Q: What does r2SCAN+rVV10 give for SrAg5(10-10)/body-centered cubic W(110)?
A: The work of separation is 2.77 J/m^2, the minimum interfacial distance is 2.73 Å and the work function difference (SrAg5 minus W) is -0.835 eV.

Q: What does r2SCAN+rVV10 give for ZrC(100)/rock-salt NbN(100)?
A: The work of separation is 1.59 J/m^2, the minimum interfacial distance is 2.05 Å and the work function difference (ZrC minus NbN) is 0.930 eV.

Task: estimate the r2SCAN+rVV10 result for Im-3m Fe(110) on P-4m2 AlInP2(100) [zincblende (110)] (remark: this method failed a lab check: work of separation).
Answer: work of separation 2.84 J/m^2

Q: What does r2SCAN+rVV10 give for Sr3V2O8(0001)/BiNbO4(010)?
A: The work of separation is 1.05 J/m^2, the minimum interfacial distance is 2.20 Å and the interface dipole Δ is -0.511 eV.

Q: What does r2SCAN+rVV10 give for P63/mmc V2GaC(0001) on Fm-3m Cu(111)?
A: The work of separation is 4.21 J/m^2, the minimum interfacial distance is 2.44 Å and the work function difference (V2GaC minus Cu) is -0.0568 eV.

Task: estimate the r2SCAN+rVV10 result for Bi2TeO6(010)/Mg3Sb2(0001).
Answer: work of separation 2.03 J/m^2, minimum interfacial distance 1.94 Å and interface dipole Δ 1.91 eV

Task: estimate the r2SCAN+rVV10 result for Nb4N5(001)/Ta2Se(001).
Answer: work of separation 0.740 J/m^2, minimum interfacial distance 3.07 Å and work function difference (Nb4N5 minus Ta2Se) -0.698 eV

Q: What does r2SCAN+rVV10 give for P-3m1 Nd2O2S(0001) on Pm-3m BaSnO3(100)?
A: The work of separation is 1.54 J/m^2, the minimum interfacial distance is 2.00 Å and the interface dipole Δ is 0.0973 eV.

Task: estimate the r2SCAN+rVV10 result for SrS(100)/ThS2(001), coincidence cell 2.
Answer: work of separation 0.791 J/m^2, minimum interfacial distance 2.86 Å and interface dipole Δ -1.22 eV

Q: What does r2SCAN+rVV10 give for Ba2ZrO4(110)/TiO2(110) (P42/mnm), coincidence cell 2?
A: The work of separation is 1.58 J/m^2, the minimum interfacial distance is 1.80 Å and the interface dipole Δ is -1.46 eV.

Task: estimate the r2SCAN+rVV10 result for Y3Ge5(010)/Bi2O3(010) (remark: this method failed a lab check: work of separation).
Answer: work of separation 1.55 J/m^2

Task: estimate the r2SCAN+rVV10 result for LuNbO4(22-1)/Cs2O(0001), coincidence cell 2.
Answer: work of separation 0.350 J/m^2, minimum interfacial distance 2.98 Å and interface dipole Δ 2.11 eV

Task: estimate the r2SCAN+rVV10 result for Au(111)/BaO2(001) (remark: this method failed a lab check: work of separation).
Answer: work of separation 0.657 J/m^2

Q: What does r2SCAN+rVV10 give for AlPO4(10-10)/ZnSiN2(010)?
A: The work of separation is 1.26 J/m^2, the minimum interfacial distance is 1.78 Å and the interface dipole Δ is -0.432 eV.

Task: estimate the r2SCAN+rVV10 result for Cu(111)/SrN6(113) (remark: this method failed a lab check: work of separation).
Answer: work of separation 0.531 J/m^2

Task: estimate the r2SCAN+rVV10 result for Pb(001) on a baddeleyite-type HfO2(001) substrate (remark: this method failed a lab check: a work of adhesion's change between two substrates).
Answer: work of separation 0.460 J/m^2, adhesion energy Wad (capped at twice the metal's surface energy) 0.455 J/m^2 and contact angle θ 91.4 deg

Q: What does r2SCAN+rVV10 give for SrNb2O6(011)/Bi2Te2S(0001)?
A: The work of separation is 0.312 J/m^2, the minimum interfacial distance is 2.85 Å and the interface dipole Δ is -0.395 eV.

Task: estimate the r2SCAN+rVV10 result for Y2S3(10-1)/CaMg2Sb2(0001).
Answer: work of separation 0.697 J/m^2, minimum interfacial distance 2.40 Å and interface dipole Δ 0.257 eV

Task: estimate the r2SCAN+rVV10 result for Cu2HgSiS4(110)/RbTbS2(10-11).
Answer: work of separation 0.502 J/m^2, minimum interfacial distance 2.27 Å and interface dipole Δ 1.24 eV

Q: What does r2SCAN+rVV10 give for AlNbO4(110)/hexagonal MoTe2(0001)?
A: The work of separation is 0.410 J/m^2, the minimum interfacial distance is 2.97 Å and the interface dipole Δ is 0.400 eV.

Task: estimate the r2SCAN+rVV10 result for cubic HfO2(110)/XeIF7(112).
Answer: work of separation 1.22 J/m^2, minimum interfacial distance 2.01 Å and interface dipole Δ -1.57 eV

Q: What does r2SCAN+rVV10 give for GeAsSe(001)/ZnSiN2(010)?
A: The work of separation is 0.649 J/m^2, the minimum interfacial distance is 2.55 Å and the interface dipole Δ is -1.01 eV.

Task: estimate the r2SCAN+rVV10 result for Pb2ZrTiO6(100) [perovskite (110)]/SnO2(100).
Answer: work of separation 2.33 J/m^2, minimum interfacial distance 2.03 Å and interface dipole Δ -1.64 eV

Task: estimate the r2SCAN+rVV10 result for ZrMo2(110)/SnWO4(010) (remark: this method failed a lab check: work of separation).
Answer: work of separation 2.29 J/m^2

Q: What does r2SCAN+rVV10 give for Cc Cu2SiSe3(010) on F-43m GaSb(110)?
A: The work of separation is 0.518 J/m^2, the minimum interfacial distance is 2.41 Å and the interface dipole Δ is 0.441 eV.

Task: estimate the r2SCAN+rVV10 result for Fm-3m LaMg3(110) on Fm-3m VN(100).
Answer: work of separation 1.96 J/m^2, minimum interfacial distance 2.11 Å and work function difference (LaMg3 minus VN) -0.0549 eV

Q: What does r2SCAN+rVV10 give for P31c Ge3N4(10-10) on I41/a CaZnF4(101)?
A: The work of separation is 1.67 J/m^2, the minimum interfacial distance is 1.77 Å and the interface dipole Δ is 0.126 eV.

Task: estimate the r2SCAN+rVV10 result for Lu2O3(100)/BaNiF6(10-10).
Answer: work of separation 1.55 J/m^2, minimum interfacial distance 2.11 Å and interface dipole Δ -1.70 eV

Task: estimate the r2SCAN+rVV10 result for Ni3P(100)/Si(100), coincidence cell 2 (remark: this method failed a lab check: work of separation).
Answer: work of separation 3.11 J/m^2

Q: What does r2SCAN+rVV10 give for tetragonal PbTiO3(100)/PbTe(110)?
A: The work of separation is 0.533 J/m^2, the minimum interfacial distance is 2.65 Å and the interface dipole Δ is -0.113 eV.

Q: What does r2SCAN+rVV10 give for GeSe(100)/Bi2In4S9(001), coincidence cell 2?
A: The work of separation is 0.426 J/m^2, the minimum interfacial distance is 2.66 Å and the interface dipole Δ is 0.0483 eV.

Task: estimate the r2SCAN+rVV10 result for NaBr(100)/Si(100), coincidence cell 3.
Answer: work of separation 0.347 J/m^2, minimum interfacial distance 2.56 Å and interface dipole Δ -1.00 eV